First-principles data

4H-silicon carbide, defect pair of an O atom occupying a C lattice site and interstitial H (O_C–Hᵢ), on the hexagonal site of C, net spin 0 μB at charge +3 and 1 μB at charge +2 / r2SCAN (remark: one charge is never the lowest (negative U); the pair isn't bound at some charges) / mass-weighted atomic displacement between the relaxed +3 and +2 charge states: 4.05 amu^½ Å / ΔR_max between charge states +3 and +2: 0.84 Å
β-Si3N4(0001) with 6.0 NH2 and 6.0 NH per nm², etch step (*N)2(*NH)Si(OCH3) + HCl(g) → (*N)2(*NH)SiCl + CH3OH(g) (HCl replacing OCH3), 1.50 nm² cell / r²SCAN+rVV10 (remark: a proton is already shared or passed in the adsorbed state) / vibrational zero-point correction to ΔE_ads of the unreacted molecule: 0.13 eV
amorphous In-Ga-Zn oxide (In:Ga:Zn = 2:3:1), Ga atom (bonded to 4 O; 2.86 Å from the defect) at an O vacancy holding one H (charge -1; as H on metal; the missing O was bonded to 2 In and 2 Ga; nearest metals In at 1.6 Å, In at 2.1 Å, Ga at 2.2 Å, Ga at 2.3 Å and Zn at 3.4 Å) / HSE06 on r²SCAN geometries (remark: such values missed their lab check; a learned potential made the glass; metals trap two of the electrons, and in HSE06 such forms are almost never as stable as charge +1; the sign means little, as η is near 1) / quadrupole interaction constant C_Q of the ⁷¹Ga nucleus: -15.4 MHz
hexagonal gallium nitride, defect pair of an Al atom occupying a Ga lattice site and a N self-interstitial (Al_Ga–Nᵢ), in its lowest form at each charge / HSE06 (remark: not checked against measurements) / change in defect formation energy at -1.5% volumetric strain under hydrostatic deformation, charge state 0: 165 meV / change in defect formation energy at +1.5% volumetric strain under hydrostatic deformation, charge state 0: -164 meV / formation enthalpy change of the defect in charge state 0 with -2% equibiaxial strain in the (001) plane: 349 meV / change in defect formation energy at -1% strain under uniaxial stress along [100] for charge state 0, most favorable orientation: -1 meV / change in defect formation energy at +1% strain under uniaxial stress along [100] for charge state 0, most favorable orientation: -104 meV
AlN(0001), with three F for every four top Al atoms, surface Al atom (bonded to F and 3 N; 1.7 Å below the adsorbate-free surface's top heavy atom; one of 2 alike) beside intact adsorbed ZrCl4, coverage 1.00 per nm² / PBEsol ΔSCF on r²SCAN+rVV10 geometries (remark: its lab check passed, but had no case like this; the slab has an unscreened polarization field; the slab's own field lowers the top's lines by roughly 0.55 eV against the substrate's; a bond of the surface opens) / Al 2p3/2 core-level shift with respect to the substrate line: -0.32 eV
carbon interstitial (C_i) in the vicinity of the SiO₂–4H-SiC(11̄00) interface, 1.0 Å into the amorphous SiO2 from interface 2, bonded to 1 C + 3 Si at charge +2, bonded to 1 C + 2 Si at charge -2 / r2SCAN (remark: one site in one model; shallow levels aren't counted; includes a wider rearrangement of the stack; the defect moves or rebonds away from this site) / energetically favoured defect charge q throughout the energy gap of 4H-SiC: 0.00 e
ZrSiO4 (I41/amd), F on O's site next to P on Si's site, charge -1, spin 1/2, about C1 symmetry, nucleus: P with 3 O at 1.62 to 1.65 Å, part of the defect, 3.06 Å from the atom with the most spin / HSE06 (remark: this charge is never the stable one) / atomic spin population (Voronoi partitioning): 0.041 electrons / site-projected net spin of s character (PAW sphere): 0.011 electrons / integrated p spin density inside the atomic PAW sphere: 0.005 electrons / atomic d spin population ρ_d (PAW sphere): 0.005 electrons
fluorinated (111)-oriented slab of bixbyite In₂O₃ with 3.4 × 10¹⁴ fluorine atoms per cm², ligand transfer F* + SnCl4 → Cl* + SnFCl3, which hands Cl to a top In atom (originally bonded to 3 O and 3 F), 1.78 nm² cell / r²SCAN+rVV10 (remark: this method missed its lab check on barriers; a higher saddle may lie on the way; the barrier may be largely the molecule's release from another site) / transition-state energy relative to the separated reactants: -0.71 eV / reverse barrier from the adsorbed products: 0.77 eV
otherwise H-covered Si(110), band of the symmetric Si-Cl stretch of Cl bonded to Si (mixed with the Si-Si stretch of Si bonded to three Cl and Si; the higher in wavenumber of 2 such; one mode per cell) at the reacting site after the step SiCl4(g) → SiCl3* + Cl* (at two bonded surface atoms (bare Si and bare Si)), 1.3 nm² cell / PBEsol (remark: the product may have lower forms) / harmonic normal-mode frequency: 520 1/cm
the aqueous conversion of [Ca(NO3)(OH)(H2O)5] (distorted pentagonal bipyramidal, singlet, ligand bound by 1 O) to [Ca(NO3)(OH)(H2O)4] (capped trigonal prismatic, singlet, ligand bound by 2 O), balanced by liquid water; ligand, in any protonation state: nitrate / ωB97M-V/SMD//B3LYP-D4 with no outer waters (remark: not checked against measurements) / ΔG⦵ at 25 °C: 0.3 kJ mol⁻¹
cubic aluminum antimonide, Ca atom occupying an Al lattice site (Ca_Al) / DD-RSH-CAM (remark: spin-orbit coupling matters here, and is left out; a charge may not be stable; this method missed its lab check) / ε(0/−) − E_v: 0.23 eV / E_c − ε(0/−): 1.56 eV
F-doped 2H-MoTe₂ (P63/mmc) with 2.08% of Te sites substituted (5.4×10²⁰ cm⁻³), bulk layered crystal, periodic array of neutral dopants, at the undoped r2SCAN+rVV10 lattice, site symmetry m, no spin-orbit coupling / LAK on r²SCAN+rVV10 geometries (remark: not checked against measurements; another form is close in energy, and other methods may prefer it; other states lie between the host-like edges) / computed bandgap shift upon doping, measured between the host-like band edges: 0.013 eV
NO adsorbed on Rh(111) precovered with 1.9 (MeCp) per nm², 1.57 nm² cell / RPBE//rev-vdW-DF2 (remark: the same calculation in rev-vdW-DF2 missed its lab check on clean surfaces; the clean surface's cell may differ in width) / change in adsorbate binding energy from the clean surface (positive = weakened, negative = strengthened): 0.05 eV
reaction AlI3* → AlI2* + I* on Al-terminated θ-CuAl2(001) precovered with 2.2 acac per nm², 1.83 nm² cell, acac: acetylacetonate / harmonic transition-state theory on rev-vdW-DF2 (remark: this method missed its lab check on clean surfaces' barriers; the layer rearranges into a higher form than its reference, and a lower one may exist; the layer has a lower arrangement that the search missed; the surface itself rearranges; may be too fast, as any rise to the separated fragments isn't counted) / base-10 logarithm of the forward reaction rate constant in s⁻¹ at 200 °C: 11.2 / base-10 logarithm of the forward reaction rate constant in s⁻¹ at 300 °C: 11.5 / base-10 logarithm of the forward reaction rate constant in s⁻¹ at 400 °C: 11.7
gaseous GaBr, name: gallium monobromide / G0W0@ωB97X-D3(BJ)//ωB97X-D3(BJ) / binding energy of the occupied level numbered 1 from the HOMO, degenerate sets counted once: 9.5 eV
zinc-blende GaSb (F-43m), Co on Ga's site, charge -1, 3 unpaired electrons, no free-carrier scattering / PBEsol (partly with r²SCAN force constants) + T-matrix and Boltzmann transport (remark: the same calculation in r2SCAN missed its lab check on dopants that give free carriers; the defect's scattering is probably a little low; leaves out scattering by the defect's spin or reorientation; the host's gap nearly or wholly closes in this functional) / defect concentration for a 10% reduction in lattice thermal conductivity at 300 K: 3.8e+19 cm⁻³ / defect concentration for a 50% reduction in lattice thermal conductivity at 300 K: 6.5e+20 cm⁻³
SnF₄(001) surface, reaction Sn(CH3COO)3* + F* + CH3COOH(g) → Sn(CH3COO)4* + HF(g) at a top Sn atom (originally bonded to 6 F), 1.65 nm² cell / RPBE//r²SCAN+rVV10 (remark: not checked against measurements) / reaction energy of ligand uptake: 0.21 eV
HfSiO4 (I41/amd), B on Si's site next to F on O's site, in its lowest form at each charge / HSE06 (remark: not checked against measurements) / trace of the relaxation volume tensor for q = +1, E_F at the VBM: -2.0 Å3 / relaxation volume (charge state +1, electron reservoir at the CBM): 2.0 Å3
a-TiSi₂O₆, reaction Si-O + NH3 → Si-NH2 + H-O of one molecule with one Si-O bond, at one 1.66 Å bond picked for a low transition state, with the attacked Si bonded to 4 O, and the leaving O to 1 Si and 1 Ti at an angle of 142° to the bond, in the product / r²SCAN+rVV10 (remark: a learned potential made the glass; other bonds change too) / internuclear distance r between the attacked silicon and the leaving oxygen: 2.90 Å / r(Si_attacked–N_molecule): 1.73 Å / d(N_molecule–H_transferred): 2.50 Å / leaving O–transferred H separation: 0.99 Å
Nb4N3 (I4/mmm), H migration by the interstitial mechanism, no tunneling, in the fastest direction, within the (001) plane, under 1 bar of H2, as if the solution stayed dilute and no compound formed / r²SCAN + harmonic transition-state theory (remark: not checked against measurements; a lower path may have been missed; beyond the dilute limit, so only a formal value) / common logarithm of the permeability coefficient in atoms per metre per second at 100 °C: -20.0 / common logarithm of the permeability coefficient in atoms per metre per second at 400 °C: -2.2 / common logarithm of the permeability coefficient in atoms per metre per second at 800 °C: 6.1
the reaction CoCp(CO)* → Co(CO)* + (Cp)* on Co(0001) / harmonic transition-state theory on RPBE//rev-vdW-DF2 (remark: a ligand is bound by another atom than usual; the saddle has no imaginary mode on a rigid slab; the barrier may be far too high, as the path may not begin at the reactant's lowest pose) / log10 of the site-normalized backward rate constant in s⁻¹ at unit coverages, 300 °C: 9.7
the reaction AlH(CH3)2* → Al(CH3)2* + H* on Al/Ni-terminated NiAl(110) precovered with 22.4 Ni per nm², 0.94 nm² cell / harmonic transition-state theory on rev-vdW-DF2 (remark: this method missed its lab check on clean surfaces' barriers; an adsorbed state may be short-lived) / log10 of the site-normalized backward rate constant in s⁻¹ at unit coverages, 300 °C: 9.1
monoclinic zirconium dioxide, Tc atom occupying a Zr lattice site (Tc_Zr), net spin 3 μB at charge 0 and 2 μB at charge -1 / HSE06 (remark: the host also self-traps holes; such energies were too low in their lab check) / vertical emission energy for radiative capture of a hole by the defect in charge state -1: 3.06 eV / vertical photoionisation energy for hole release from charge state 0: 4.72 eV
MgZnO₂ (Pmc2₁) with H replacing 1.56% of the O atoms, a dopant density of 6.6×10²⁰ cm⁻³, ordered alloy, periodic array of neutral dopants, site beside 2 Mg and 2 Zn, at the undoped r2SCAN lattice, site symmetry m, no spin-orbit coupling / TASK on r²SCAN geometries (remark: not checked against measurements; another form is close in energy, and other methods may prefer it; the Fermi level is uncertain) / E_F − E_C: 0.548 eV
amorphous InGaZnO_x (In/Ga/Zn molar ratio 3/1/1), Ga atom (bonded to 5 O; 2.66 Å from the defect) at interstitial H (charge -1; as a hydroxyl; nearest metals Ga at 2.6 Å, Ga at 2.7 Å, In at 2.7 Å, In at 2.8 Å and In at 3.2 Å) / r2SCAN (remark: such values missed their lab check; a learned potential made the glass; metals trap two of the electrons, and in HSE06 such forms are almost never as stable as charge +1) / quadrupole interaction constant C_Q of the ⁷¹Ga nucleus: -17.2 MHz / EFG asymmetry parameter η: 0.29
intermediate of the gas-phase silylation Pt(acac)2 + SiHCl3 → Pt(SiCl3)(acac) + Hacac, singlet, whose only reacting bonds are the old Pt-O and the new Pt-Si; Hacac: acetylacetone (enol), acac: acetylacetonate / PBE0-D3(BJ)//ωB97X-D3(BJ) (remark: not checked against measurements) / ΔH_298 with respect to the isolated reactants: -64.1 kJ mol⁻¹
gas-phase reaction Hf(CH3O)(MeCp)2(CH3) + HOSiH2OSiH2OH → Hf(OSiH2OSiH2OH)(CH3O)(MeCp)2 + CH4, second reactant: a molecular model of a pair of neighbouring silanols; surface modeled: silica / ωB97X-D3(BJ) / H-O bond length in the first product (bond formed by the reaction): 0.98 Å / Mayer bond index for the H-O bond formed in the first product: 0.85
dissociation of adsorbed HCOOH into adsorbed HCOO and H on N(CH₃)₂-precovered Mo(321) (3.6 N(CH₃)₂ per nm²), 1.11 nm² cell / rev-vdW-DF2 / O–H distance in the transition state, breaking bond: 1.25 Å / abs(ν_imag) at the TS, rigid slab: 1301 1/cm / Bader charge on the adsorbate in the transition state (net): -1.29 e / zero-point energy contribution to the forward activation barrier: -0.20 eV
zinc blende cadmium telluride (F4̄3m), Cr atom occupying a Cd lattice site (Cr_Cd), net spin 4 μB at charge 0 and 5 μB at charge -1 / HSE06 / ε(0/−) − E_v: 1.35 eV / E_c − ε(0/−): 0.16 eV; vs measured: CdTe (F-43m): defect level above the valence band 1.3 eV (for Cr, single acceptor (0/-))
dimerized Si₀.₅Ge₀.₅(100)-(2×1) with all dimer atoms singly capped by hydrogen, etch step (*GeH)(*Si)2SiH + F2(g) → (*Si)2SiHF + *GeHF (F2 breaking the Si-Ge dimer bond), at the Si that starts bonded to H at 1.49, Si at 2.35, Si at 2.36 and Ge at 2.46 Å, whose 2.46 Å bond breaks, 1.22 nm² cell / r²SCAN+rVV10 (remark: one random arrangement of the alloy) / length of the newly formed Si–F bond in the product: 1.60 Å / length of the newly formed Ge–F bond in the product: 1.78 Å
a-InGaZnO₄ with OH coverage of 6.9 nm⁻², O atom (in C5H14NOSn; bonded to H and Sn; donating an H bond to O) of the adsorbed product of the step O-Sn(iPr)(NMe2)2* + H2O → O-Sn(iPr)(NMe2)(OH)* + HNMe2 (earlier: Sn(iPr)(NMe2)3 binds at O-H and loses NMe2 as HNMe2), coverage 0.86 per nm² / r²SCAN on r²SCAN+rVV10 geometries (remark: one small patch, and a learned potential made the glass; the surface is metastable, as it has a lower form; the product may have lower forms) / ground-state q_Bader(O): -1.26 e / final-state Bader charge of O, including the core-hole charge: -0.88 e / change in adsorbate Bader electron population from the ground state to the core-hole state (overestimates electron transfer): 0.19
ordered Hf₀.₅Zr₀.₅O₂ (Pc), defect pair of an Al atom occupying a Hf lattice site and an Y atom occupying a Hf lattice site (Al_Hf–Y_Hf), polar orthorhombic phase, Hf and Zr in alternate (001) planes, charge -1, spin 1/2, about C1 symmetry, nucleus: Al with 6 O at 1.90 to 2.01 Å, part of the defect, 1.9 Å from the atom with the most spin / DD-PBE0 on HSE06 geometries (remark: this charge is never the stable one) / e²qQ/h of ²⁷Al: -4.13 MHz / atomic spin population (Voronoi partitioning): -0.010 electrons